crystal; symmetry; system; method; remark; result
amorphous In2O3; -; "In atom (bonded to 5 O; 3.03 Å from the defect) at an O vacancy with one H 2.1 Å away (charge -1; as H on metal; the missing O was bonded to 3 In; the metals nearest to the vacant site are In at 1.6 Å, In at 1.8 Å, In at 2.1 Å, In at 3.6 Å and In at 3.8 Å)"; r2SCAN; "such values missed their lab check, which had only other elements; a learned potential made the glass; it may ionize in a larger cell; metals trap two of the electrons, and in HSE06 such forms are almost never as stable as charge +1"; "indium-115 quadrupolar coupling C_Q -192 MHz; asymmetry η_Q of the quadrupole coupling tensor 0.70"
ordered Hf₀.₅Zr₀.₅O₂; Pc; Si-for-Hf substitution next to a Ga-for-Hf substitution (SiHf–GaHf), polar orthorhombic, layer-by-layer Hf/Zr ordering on (001), defect charge 0, total spin 1/2, defect point group ≈ C1; DD-PBE0 on HSE06 geometries; a lower, rearranged state exists; "total spin-up minus spin-down population of the Ga atoms 0.00 electrons; total spin-up minus spin-down population of the Hf atoms 0.00 electrons; total spin-up minus spin-down population of the O atoms 1.02 electrons; total spin-up minus spin-down population of the Si atoms -0.01 electrons; total spin-up minus spin-down population of the Zr atoms -0.01 electrons"